crystal; symmetry; case; functional; remark; mean distance from Mo to its 14 nearest neighbours [Å]; mean distance from W to its 14 nearest neighbours [Å]
monoclinic MoWFe6; C2/m; 2 + 2 superlattice; r2SCAN meta-GGA; doubtful; 2.716; 2.716